First-principles data

rev-vdW-DF2 gives detachment of the CH2CHCHCHCHCH ring from Rh(cyclo[CH2CHCHCHCHCH])* on Rh(100), with both the ring and Rh remaining adsorbed a Rh-C bond length in the transition state (breaking bond) of 3.33 Å, a TS imaginary mode frequency with a frozen slab (absolute value) of 63 cm-1, a Bader charge on the adsorbate in the transition state (net) of -0.24 e and a ΔZPE‡ (forward) of 0.00 eV.